## Zn2Al2Se3Te2 [#164]
vdW-DF3-opt2 results
directional harmonic mean hole mass ⟨1/m_h*⟩⁻¹: 0.594 m_e